formula, symmetry, system, method, remark, conduction band minimum below the vacuum level [eV]
Mg₄ZnS₅(1 0 0) surface, #12, film thickness 15.9 Å, r2SCAN meta-GGA, -, 3.5
Al₂PAs(112̄0) surface, #160, film thickness 13.8 Å, DFT-LDA, -, 4.8
zinc silicon nitride(112̄0) surface, #160, film thickness 7.6 Å, DFT (PBEsol), -, 4.3
MoSeTe, -, "neutral tellurium on the selenium site (Te_Se) (site 1 of 2) in a sheet, 36-atom host supercell", r2SCAN+D3(BJ)-ATM, doubtful, 4.9
α-PbO2, Pbcn, "(100) surface, 5.1 Å film", DFT (PBE), -, 7.1
Cd₄SSe₃(0 1 0) surface, #8, film thickness 10.8 Å, DFT (PBE), -, 4.4
HfSe(112̄0) surface, #187, film thickness 7.0 Å, r2SCAN meta-GGA, -, 3.4
KCaCO₃F, -, "(112̄0) thin film, thickness of about 8 Å, with substitution of the outermost O by Se", HSE06 hybrid DFT, -, 2.0